Simulation summary

Fe2Pd6Ag, (001) film, about 8 Å thick (on the ordered crystal's own axes), with Ni for the outermost Fe by r²SCAN → density of states within about 0.2 eV of the Fermi level 0.687 states/eV per atom, spin polarisation near the Fermi level -49.34 %, largest spin moment on one atom 1.327 μB
ordered Zr0.75Ti0.25As (No. 156), (11-20) surface, 7.5-Å-thick slab by r²SCAN → mean distance to the nearest neighbour 2.574 Å, distance between the film's outermost nuclei 6.265 Å, shortest distance between two atoms 2.435 Å
Ti2Se3 (No. 11), (010) surface, 8.8-Å-thick slab by r²SCAN → mean distance to the nearest neighbour 2.446 Å, distance between the film's outermost nuclei 7.878 Å, shortest distance between two atoms 2.357 Å
GaSn2Sb (I-42d), (110) surface, 11.2 Å film by optB88-vdW → density of states within about 0.2 eV of the Fermi level 0.164 states/eV per atom
Ta2AuAl (No. 99), (110) surface, 8.0-Å-thick slab by TASK → work function 4.17 eV
SrHOI (No. 12) by r²SCAN → lattice constant a 12.16 Å, lattice constant b 4.410 Å, lattice constant c 7.543 Å
LaPo (No. 225) by PET-MAD-S 1.6 (machine-learned potential) → volume 35.8 Å³ per atom
CrB-type MnB, point defect C(B), 25% C doping by PBEsol+DMFT → largest lasting moment of a d shell in the paramagnet 1.173 μB, largest instantaneous moment of a d shell 2.192 μB
γ-TiAl, point defect Sb(Ti), 1-in-16 replacement by HSE06 → density of states within about 0.4 eV of the Fermi level 0.528 states/eV per atom
Co4PdAl5 (P4/mmm), (110) surface, 6.0 Å film by HISS → net magnetic moment 0.58 μB per atom
Ca2YAg (P4mm), (110) surface, 5.2 Å film by PBEsol → density of states within about 0.2 eV of the Fermi level 1.013 states/eV per atom
Cs2CaI4 (No. 139) by r²SCAN → volume 51.9 Å³ per atom